Co5Ir (space group C2/m); rVV10; density of states within about 0.2 eV of the Fermi level 1.379 states/eV per atom; spin polarisation near the Fermi level -36.64 %; largest spin moment on one atom 1.582 μB
tetragonal KNaTl2Si2 (space group P4mm); LAK (remark: doubtful); density of states within about 0.2 eV of the Fermi level 0.246 states/eV per atom
tetragonal Ru2Pt (space group I4/mmm); WC; density of states within about 0.2 eV of the Fermi level 0.893 states/eV per atom; mean Fermi velocity 5.374 10⁵ m/s
LaAl2Si2 (space group P-3m1); WC; density of states within about 0.2 eV of the Fermi level 0.388 states/eV per atom
tetragonal yttrium dicarbide, +1% biaxial strain in the (001) plane; rev-vdW-DF2; density of states within about 0.2 eV of the Fermi level 0.259 states/eV per atom; mean Fermi velocity 9.249 10⁵ m/s; energy relative to the unstrained cell 2.195 meV/atom; mean in-plane stress, positive in tension 2.517 GPa
rhombohedral CoPtSi4 (space group R-3m); r2SCAN+SOC; density of states within about 0.2 eV of the Fermi level 0.182 states/eV per atom
hexagonal Nb4Se3S (space group P-6m2), at 15 GPa; DFT-PBEsol (remark: doubtful: the average over energy may be far from the value at the Fermi level itself, and can even change the other way); density of states within about 0.2 eV of the Fermi level 0.504 states/eV per atom
hexagonal BaTiAs2 (space group P63/mmc); r2SCAN+SOC; density of states within about 0.2 eV of the Fermi level 0.240 states/eV per atom